DFT results

At the optB88-vdW level, ScAuAg in P4/mmm shows a formation enthalpy of -0.61 eV per atom. According to HSE06, HgZn6Te7 in R3m has a formation enthalpy of -0.56 eV per atom. According to PBEsol, Mg2SiO4 in I4/mmm has a formation enthalpy of -2.60 eV per atom. When Mg2SiO4 (forsterite, Pnma) is measured, the formation enthalpy is -2173 kJ/mol (298.15 K). At the r2SCAN level, orthorhombic HfGa2O5 in No. 63 shows a formation enthalpy of -2.71 eV per atom. At the LDA level, tetragonal Sn2Ni3Sb in No. 123 (remark: doubtful: it includes the strain energy of another functional's geometry) shows a formation enthalpy of 0.04 eV per atom. At the HSE06 level, cubic Bi2SnCd in No. 225 (remark: doubtful: it includes the strain energy of another functional's geometry) shows a formation enthalpy of 0.14 eV per atom. At the rev-vdW-DF2 level, trigonal ordered In0.625Ga0.375Se in No. 156 shows a formation enthalpy of -0.49 eV per atom. At the PBEsol+D3(BJ) level, KH3NBr in P21 (remark: doubtful: it includes the strain energy of another functional's geometry) shows a formation enthalpy of -0.90 eV per atom.